Simulation summary

Q: What does DFT-PBEsol give for BaSrHf2O6 (space group Fm-3m)?
A: The conduction-band effective mass is 0.46 m_e.

Task: estimate the PBE+D3(BJ) result for rhombohedral Sb₂Te₂S (space group R3m).
Answer: conduction-band effective mass 0.14 m_e

Task: estimate the DFT-r2SCAN result for monoclinic Zn₂CdSeTe₂ (space group Cm) (-1.2% (010) biaxial strain).
Answer: conduction-band effective mass 0.11 m_e

Task: estimate the vdW-DF-cx result for orthorhombic Ga₃P₂N (space group Cmc2₁).
Answer: conduction-band effective mass 0.13 m_e

Task: estimate the DFT-PBEsol result for monoclinic ScLuSi₂O₇ (space group C2) (biaxially strained by +1.6% in the (010) plane, cell otherwise fixed) (remark: doubtful: the differences between the cells may be largely numerical noise or rounding).
Answer: conduction-band effective mass 2.25 m_e

Task: estimate the optB88-vdW result for trigonal W₂Se₃Te (space group P3m1).
Answer: conduction-band effective mass 0.49 m_e

Task: estimate the DFT-PBEsol result for LaScHf2O7 (space group C2) (-0.8% uniaxial strain along [010]).
Answer: conduction-band effective mass 0.51 m_e

Task: estimate the DFT-PBEsol result for orthorhombic Na₂Si₂Se₅ (space group Cmcm).
Answer: conduction-band effective mass 0.26 m_e

Q: What does DFT-PBE give for monoclinic Ag₃LiCl₄ (space group C2/m)?
A: The conduction-band effective mass is 0.31 m_e.

Q: What does DFT-PBEsol give for orthorhombic Rb₂Se₃ (space group Cmc2₁) (-2.25% [010] uniaxial strain)?
A: The conduction-band effective mass is 0.48 m_e.

Q: What does revTPSS give for CdZnSn4O10 (space group Amm2)?
A: The conduction-band effective mass is 0.20 m_e.

Task: estimate the PBE+D3(BJ) result for Sn3SiO8 (space group Cmmm).
Answer: conduction-band effective mass 0.18 m_e

Q: What does RPBE+U give for tetragonal hafnium germanate (space group I4̄m2)?
A: The conduction-band effective mass is 0.53 m_e.

Task: estimate the DFT-PBEsol result for SnSiO4 (space group F-43m).
Answer: conduction-band effective mass 0.47 m_e

Task: estimate the r2SCAN+D3(BJ) result for cubic silver niobate (space group Fd3̄m).
Answer: conduction-band effective mass 0.46 m_e

Q: What does DFT-PBEsol give for orthorhombic GaScYN₃ (space group Imm2) (pressure: 5 GPa)?
A: The conduction-band effective mass is 0.33 m_e.

Task: estimate the GFN1-xTB (tight binding) result for tetragonal GeSi₅N₈ (space group I4̄).
Answer: conduction-band effective mass 0.93 m_e

Task: estimate the DFT-PBE result for monoclinic sodium carbonate (space group C2/m) (+2% (010) biaxial strain).
Answer: conduction-band effective mass 0.61 m_e

Q: What does DFT (LDA) give for SnHfSi2O8 (space group Pmmm)?
A: The conduction-band effective mass is 0.52 m_e.

Task: estimate the DFT-PBEsol result for cubic Ag₂SeBr₆ (space group Fm3̄m).
Answer: conduction-band effective mass 0.24 m_e

Q: What does vdW-DF2 give for monoclinic Mo₂W₂S₇Se (space group Pm) (biaxially strained by -2.4% in the (001) plane, cell otherwise fixed) (remark: doubtful)?
A: The conduction-band effective mass is 0.71 m_e.

Task: estimate the WC result for cubic lanthanum aluminate (space group Pm3̄m) (-3% [110] uniaxial strain).
Answer: conduction-band effective mass 0.53 m_e

Task: estimate the DFT-PBEsol result for orthorhombic potassium tritelluride (space group Pnma) (applied [010]–[001] shear of +2.4%).
Answer: conduction-band effective mass 0.21 m_e

Q: What does DFT (LDA) give for orthorhombic K₄Cl₃Br (space group Pmmm) (biaxially strained by +2.4% in the (010) plane, cell otherwise fixed)?
A: The conduction-band effective mass is 0.36 m_e.